5-layer stack of BN in Ab Ca Ab Bc Cb stacking, registry given bottom first, anions in caps; r2SCAN+rVV10 (remark: not checked against measurements); mean on-site electrostatic potential of layer 5 with respect to that of layer 4 (layers labeled from the bottom): -22.4 mV; interlayer electron transfer from layer 4 up to layer 5: 0.17 ×10¹² cm⁻²
a 5-layer stack of MoS2 in AbA CaC AbA BcB CbC stacking, sites lettered from the bottom, anions in capitals; r2SCAN+rVV10 (remark: not checked against measurements); mean on-site electrostatic potential of layer 5 with respect to that of layer 4 (layers labeled from the bottom): -8.7 mV; interlayer electron transfer from layer 4 up to layer 5: 0.05 ×10¹² cm⁻²
5L WS2 (AbA/CaC/AbA/CaC/AbA stacking), registry given bottom first, anions in caps; r2SCAN+rVV10 (remark: not checked against measurements); mean on-site electrostatic potential of layer 5 with respect to that of layer 4 (layers labeled from the bottom): -60.4 mV; interlayer electron transfer from layer 4 up to layer 5: 1.73 ×10¹² cm⁻²
5-layer stack of WSe2 in AbA BcB CaC AbA CaC stacking, registry given bottom first, anions in caps; r2SCAN+rVV10 (remark: not checked against measurements); mean on-site electrostatic potential of layer 5 with respect to that of layer 4 (layers labeled from the bottom): 38.7 mV; interlayer electron transfer from layer 4 up to layer 5: -1.35 ×10¹² cm⁻²
5-layer stack of GaS in AbbA CaaC AbbA CaaC AbbA stacking, registry given bottom first, anions in caps; r2SCAN+rVV10 (remark: not checked against measurements); mean on-site electrostatic potential of layer 5 with respect to that of layer 4 (layers labeled from the bottom): -16.9 mV; interlayer electron transfer from layer 4 up to layer 5: 0.54 ×10¹² cm⁻²
5-layer stack of InSe in AbbA BccB AbbA BccB AbbA stacking, registry given bottom first, anions in caps; r2SCAN+rVV10 (remark: not checked against measurements); mean on-site electrostatic potential of layer 5 with respect to that of layer 4 (layers labeled from the bottom): -12.1 mV; interlayer electron transfer from layer 4 up to layer 5: -0.22 ×10¹² cm⁻²
6-layer stack of H-MoTe2 in AbA BcB CaC AbA BcB CaC stacking, registry given bottom first, anions in caps; r2SCAN+rVV10 (remark: not checked against measurements); mean on-site electrostatic potential of layer 5 with respect to that of layer 4 (layers labeled from the bottom): -53.4 mV; interlayer electron transfer from layer 4 up to layer 5: 1.58 ×10¹² cm⁻²; mean on-site electrostatic potential of layer 6 with respect to that of layer 5 (layers labeled from the bottom): -57.2 mV; interlayer electron transfer from layer 5 up to layer 6: 1.64 ×10¹² cm⁻²